Simulation summary

chalcopyrite MgSiP2, (116) slab by r²SCAN → surface energy 1.05 J/m²
GaAlP2 (space group P-4m2) by r²SCAN → bulk modulus 89 GPa